{"formula": "MnLiK2Br5", "sg": "No. 36", "xc": "r2SCAN+U+rVV10 shifted to the HSE06 gap", "refractive index extrapolated to infinite wavelength": 1.74, "electronic contribution to the dielectric constant": 3.04, "refractive index at 589 nm": 1.77, "long-wavelength birefringence": 0.012, "birefringence (λ = 589 nm)": 0.013, "Abbe value": 34}
{"formula": "elpasolite Cs2NaYF6", "sg": "Fm-3m", "xc": "r²SCAN", "principal component of the electric field gradient at the cesium site [×10²¹ V/m²]": 0.00, "principal component of the electric field gradient at the sodium site [×10²¹ V/m²]": 0.00, "principal component of the electric field gradient at the yttrium site [×10²¹ V/m²]": 0.00, "principal component of the electric field gradient at the fluorine site [×10²¹ V/m²]": 1.09, "quadrupole asymmetry parameter for fluorine": 0.00}